DFT results

When Si2GeSn (Cm) (-3.6% uniaxial strain along [100]) is calculated with LDA, the D(E) averaged from about 0.4 eV below to about 0.4 eV above E_F is 0.134 states/eV per atom, the strain-induced change in total energy is 11.74 meV atom⁻¹ and the applied uniaxial stress (σ > 0 for tension) is -4.412 GPa. When trigonal Sb2GaN3 (P3m1, #156) is calculated with PBE (remark: doubtful), the D(E) averaged from about 0.4 eV below to about 0.4 eV above E_F is 0.310 states/eV per atom. We ran PBEsol on orthorhombic NbVN2 (Pmmn, #59) and found that its D(E) averaged from about 0.4 eV below to about 0.4 eV above E_F is 0.298 states/eV per atom and its ΔE relative to the P-6m2 configuration is -26.18 meV atom⁻¹. When orthorhombic Nb3VO8 (Cmmm, #65) (-1.2% uniaxial strain along [001]) is calculated with r2SCAN, the D(E) averaged from about 0.4 eV below to about 0.4 eV above E_F is 0.283 states/eV per atom, the spin polarization P close to the Fermi level is 54.29 %, the largest on-site spin moment is 2.166 Bohr magnetons, the strain-induced change in total energy is 1.420 meV atom⁻¹ and the applied uniaxial stress (σ > 0 for tension) is -3.043 GPa. When monoclinic TaWC2 (C2/m, #12) (+3% shear strain between [001] and [010]) is calculated with PBEsol, the D(E) averaged from about 0.4 eV below to about 0.4 eV above E_F is 0.387 states/eV per atom, the strain-induced change in total energy is 3.468 meV atom⁻¹ and the shear stress τ is 3.875 GPa. We ran RPBE on Zn3O4 (Fd-3m) (-1.2% biaxial strain in the (111) plane) and found that its D(E) averaged from about 0.4 eV below to about 0.4 eV above E_F is 0.861 states/eV per atom, its strain-induced change in total energy is 2.214 meV atom⁻¹ and its avg. in-plane stress (+ = tension) is -2.769 GPa. When trigonal InAlBN3 (P-3m1, #164) (on the lattice of GaAlBN3) is calculated with LDA, the D(E) averaged from about 0.4 eV below to about 0.4 eV above E_F is 0.136 states/eV per atom. In experiments on Li (bcc, Im-3m), the Young's modulus is 11.7 GPa. In experiments on Li (phase not stated), the shear modulus is 4.2 GPa (83 K, low reliability). We ran PBE+D3 on 9R Li (R-3m, #166) and found that its D(E) averaged from about 0.4 eV below to about 0.4 eV above E_F is 0.459 states/eV per atom, its modulus of rigidity (Hill average) is 5.93 GPa, its E_VRH is 15.67 GPa, its elastic stiffness c11 is 23.62 GPa, its elastic stiffness c12 is 13.54 GPa and its elastic stiffness c13 is 6.70 GPa. When cubic Ca3Au8 (Im-3m, #229) is calculated with LDA, the D(E) averaged from about 0.4 eV below to about 0.4 eV above E_F is 0.414 states/eV per atom. When orthorhombic HfMoSi (Pnma, #62) (+6.75% shear strain between [010] and [001]) is calculated with LAK, the D(E) averaged from about 0.4 eV below to about 0.4 eV above E_F is 0.375 states/eV per atom. We ran r2SCAN on monoclinic ordered Ta2.5Nb0.5VC4 (P2/m, #10) and found that its D(E) averaged from about 0.4 eV below to about 0.4 eV above E_F is 0.371 states/eV per atom. We ran PBEsol on Sn3C2Ge (P63mc) (-0.75% biaxial strain in the (0001) plane) and found that its D(E) averaged from about 0.4 eV below to about 0.4 eV above E_F is 0.239 states/eV per atom, its strain-induced change in total energy is 1.543 meV atom⁻¹ and its avg. in-plane stress (+ = tension) is -1.310 GPa. When orthorhombic VO2 (Pmc2_1, #26) is calculated with LDA (remark: not the ground state), the D(E) averaged from about 0.4 eV below to about 0.4 eV above E_F is 0.886 states/eV per atom and the largest on-site spin moment is 0.754 Bohr magnetons. When trigonal ordered Ge0.5SiSn0.5C (P3m1, #156) (+2.25% biaxial strain in the (0001) plane) is calculated with PBEsol (remark: doubtful), the D(E) averaged from about 0.4 eV below to about 0.4 eV above E_F is 0.099 states/eV per atom. We ran PBE on hexagonal TaWMoAs3 (P-6m2, #187) and found that its D(E) averaged from about 0.4 eV below to about 0.4 eV above E_F is 0.468 states/eV per atom. We ran LAK on tetragonal ordered Hf0.5Ti0.5V2H4 (I-4, #82) and found that its D(E) averaged from about 0.4 eV below to about 0.4 eV above E_F is 0.438 states/eV per atom.